Q: What does DFT-HSE06 give for CuVS2 [P31m]?
A: The calculated band-gap energy is 0.99 eV.

Task: estimate the DFT-r2SCAN result for NaLiNi2F6 [Pc].
Answer: calculated band-gap energy 3.30 eV

Q: What does HSE06+D3 give for ZrSe3 [P21/m]?
A: The calculated band-gap energy is 0.68 eV.
Experimentally, ZrSe3 (P21/m) has an optical gap of 1.25 eV (ZrSe3 type).

Q: What does r²SCANh give for Cs4BiO3I [P3m1]?
A: The calculated band-gap energy is 4.08 eV.